DFT results

transition-state theory on optB88-vdW//r2SCAN+rVV10 gives the reaction F* + HfCl4 → Cl* + HfFCl3 on fluorine-functionalized amorphous HfO$_{2}$ at a coverage of 6.7 F/nm² (1.19 nm² supercell, gas pressure 10 Pa) (remark: r2SCAN+rVV10 missed its lab check on sticking probabilities; includes a rearrangement of the surface; one patch of a glass that a learned potential made; the product can fall back, so it assumes a further step that takes 1 s; the saddle may be that of another motion; the slab has a lower form) a base-10 logarithm of the per-site net rate in s⁻¹ at 150 °C, assuming no competing reactions of -0.4, a base-10 logarithm of the per-site net rate in s⁻¹ at 250 °C, assuming no competing reactions of 3.0, a base-10 logarithm of the per-site net rate in s⁻¹ at 350 °C, assuming no competing reactions of 3.9 and a base-10 logarithm of the per-site net rate in s⁻¹ at 450 °C, assuming no competing reactions of 3.9.

transition-state theory on r2SCAN+rVV10 gives the reaction [C8H17S]* + Ru(tmm)(CO)3 → [C8H17S]Ru(tmm)(CO)2* + CO (Ru(tmm)(CO)3 = tricarbonyl(trimethylenemethane)ruthenium) at a full inhibitor layer of 1-octanethiol (bound by OctSH → C8H17S* + ½ H2; 5.6 per nm²) on bare TiN(100) (1.78 nm² cell, gas at 10 Pa) (remark: not checked against measurements; a structure isn't fully relaxed; from a constrained structure, not a true saddle; the final products' energy is unknown; with estimated vibrations) a base-10 logarithm of the per-site net rate in s⁻¹ at 150 °C, assuming no competing reactions of -139.5, a base-10 logarithm of the per-site net rate in s⁻¹ at 250 °C, assuming no competing reactions of -113.3 and a base-10 logarithm of the per-site net rate in s⁻¹ at 350 °C, assuming no competing reactions of -95.5.

optB88-vdW//r2SCAN+rVV10 gives the reaction O-[C3H9Si]* + Ni(dmap)2 → O-Ni(dmap)* + [C3H9Si]dmap (Ni(dmap)2 = bis(1-dimethylamino-2-propoxo)nickel) at a full inhibitor layer of (dimethylamino)trimethylsilane (bound by SiMe3(NMe2) + H* → SiC3H9* + C2H7N; 2.8 per nm²), less one molecule per cell, on a-SiO$_{2}$ with a surface OH coverage of 4.1 per nm² (1.45 nm² periodic slab model) (remark: not checked against measurements; one patch of a glass that a learned potential made; the slab has a lower form) an E$_{TS}$ relative to the separated reactants of 1.68 eV, an E$_{TS}$ − E$_{IS}$, with the adsorbed state as initial state (IS) of 2.89 eV and an overall energy change of reaction from isolated reactants to isolated products of 1.62 eV.